crystal & symmetry & case & functional & remark & result \\
\hline
Nb2WB6 & R-3m & - & r²SCAN-L & doubtful: it includes the strain energy of another functional's geometry & ΔH_mix relative to NbB2 (P6/mmm) and WB2 (P6/mmm) -7.454 meV atom⁻¹ \\
BiSbSeTe2 & - & Br_Te defect (next to 3 Bi) in a sheet, x_Br = 12.5% & DFT (r2SCAN) & doubtful & work function φ 4.03 eV \\